Computed values

compound; space group; case; method; surface formation energy [J/m^2]
A-site-ordered perovskite Fe4Cu3BiO12(110) surface; -; -; r²SCAN; 0.96
La4SbO4I(001) surface; No. 12; -; r2SCAN+D4; 0.73
Cs4CNBr3(311) surface; No. 39; -; r²SCAN; 0.16
TiMn2Si(100) surface; No. 139; -; r²SCAN; 2.01
Cd2AgTlTe3(21-30) surface; No. 194; -; r2SCAN+rVV10; 0.34
LiCaFeF6; P-31c; (10-12) surface; r²SCAN; 0.62
Ni2AcGe(10-14) surface; No. 166; without spin polarization; r²SCAN; 1.07
MnBaO2(001) surface; No. 74; -; r²SCAN; 0.45
AlGaLa(10-13) surface; No. 194; -; r²SCAN; 1.18
triniobium aluminide(103) surface; No. 123; -; r²SCAN; 2.23
NbVAsP; P21/m; (001) surface; r²SCAN; 1.26
TlCaCd4O7H6F5(010) surface; No. 6; -; r2SCAN+rVV10; 0.89